First-principles data

At the revPBE+D3(BJ) level, a (11-20)-oriented CdZnNBr surface (space group R3m, no. 160) (3.5 Å thin film) shows an EA of 3.72 eV.